{"formula": "amorphous In-Ga oxide (In:Ga = 3:1)", "case": "O atom (bonded to 4 In; 3.18 Å from the defect) at interstitial H (charge -1; as a hydroxyl; nearest metals In at 2.4 Å, In at 2.6 Å, In at 2.8 Å, In at 2.8 Å and In at 3.5 Å)", "xc": "r2SCAN", "remark": "such values missed their lab check; a learned potential made the glass; it may ionize in a larger cell; metals trap two of the electrons, and in HSE06 such forms are almost never as stable as charge +1; includes a lasting rearrangement of the glass; the sign means little, as η is near 1", "¹⁷O QCC (C_Q) [MHz]": 1.38, "quadrupolar asymmetry parameter η_Q": 0.97}
{"formula": "β-Ga2O3", "case": "Ga-site Au (Au(Ga)), Ga site with 6 O ligands, mean bond length 2.00 Å, net spin moment 0 μB when the charge is 0 and 1 μB when it is -1", "xc": "HISS", "remark": "the host also self-traps holes; such barriers missed their lab check, and real ones can be far lower", "Marcus hole-capture barrier, q = -1 [eV]": 0.84}
{"formula": "V2N", "sg": "P-31m", "case": "dissolved Sn, rich limits set by the pure elements or spontaneous vacancies, ignoring other compounds", "xc": "optB86b-vdW on r2SCAN geometries", "remark": "not checked against measurements", "equilibrium activation energy for diffusion by the interstitial mechanism, relative to its most stable site (V-rich limit) [eV]": 5.06, "equilibrium activation energy for diffusion by the interstitial mechanism, relative to its most stable site (N-rich limit) [eV]": 6.70}
{"formula": "Cl diffusion along the coincidence interface of Rh(111) with two sheets of graphene", "case": "supercell with 13:16 surface unit cells, rotation angle 13.9°, in-plane strains in graphene of -1.6% and -1.6%", "xc": "rev-vdW-DF2", "remark": "the same calculation in r2SCAN missed its lab check; an idealized interface", "E_segr vs the solute in its ground-state site in bulk Rh (<0 = bound) [eV]": -2.84}
{"formula": "Ge–Ge bond rupture on NH2O⁻ attack in aqueous medium (germanium represented by the cluster GeH(OH)2–GeH3)", "case": "3 extra explicit H2O, [etchant] = 1 M, associative pathway", "xc": "PBE0-D3(BJ)/SMD//B3LYP-D4", "remark": "this method missed its lab check; ωB97M-V's barriers for Ge and SiGe are far above those from measured etch rates", "ΔG‡(25 °C, largest rise from reactants or any earlier minimum) [kJ mol⁻¹]": 73.0, "log10 k (Eyring, per bond, k in s⁻¹, 25 °C, 1 M etchant)": 0.0}
{"formula": "GaN", "sg": "F-43m", "case": "under (111)[1-10] shear, all other stress components relaxed", "xc": "r2SCAN", "minimum eigenvalue of the acoustic tensor at 35% shear strain [GPa]": 7.8}
{"formula": "AlH(CH3)2(ads) → Al(CH3)2(ads) + H(ads) on Me-amd-precovered (3.0 nm⁻²) Al/Ni-terminated NiAl(110)", "case": "1.64 nm² cell, Me-amd: N,N'-dimethylacetamidinate", "xc": "harmonic transition-state theory on RPBE//rev-vdW-DF2", "remark": "the reactant is unbound in this method, so this means little", "log10 k_fwd (s⁻¹) at 200 °C": 13.0, "log10 k_fwd (s⁻¹) at 300 °C": 13.1, "log10 k_fwd (s⁻¹) at 400 °C": 13.1}
{"formula": "a-In-Ga-O (cation ratio In:Ga = 2:1)", "case": "O atom (bonded to 2 In and 1 Ga; to 3 In and 1 Ga without the defect; 2.78 Å from the defect) at an O vacancy with one H 2.6 Å away (charge -1; as H on metal; the missing O was bonded to 3 In and 1 Ga; the metals nearest to the vacant site are In at 1.7 Å, Ga at 2.2 Å, In at 2.2 Å, Ga at 2.5 Å and Ga at 3.5 Å)", "xc": "r2SCAN", "remark": "such values missed their lab check; a learned potential made the glass; metals trap two of the electrons, and in HSE06 such forms are almost never as stable as charge +1", "¹⁷O QCC (C_Q) [MHz]": 4.47, "quadrupolar asymmetry parameter η_Q": 0.57}